Formula; System; Theory; Shortest Ru-Ru bond distance [angstrom]; Longest Ru–Ru bond [angstrom]; Distance from surface Ru to the bonded N atom of the adsorbate [angstrom]; Distance from surface Ru to the bonded Ti atom of the adsorbate [angstrom]
adsorbate-free Ru (0001) facet; "surface Ru atom (bonded to 9 Ru, and to N and Ti of the adsorbate; 0.2 Å above the adsorbate-free surface's top heavy atom) beside intact adsorbed Ti(NMe2)4, coverage 0.99 per nm²"; r2SCAN+rVV10; 2.66; 2.83; 2.17; 2.77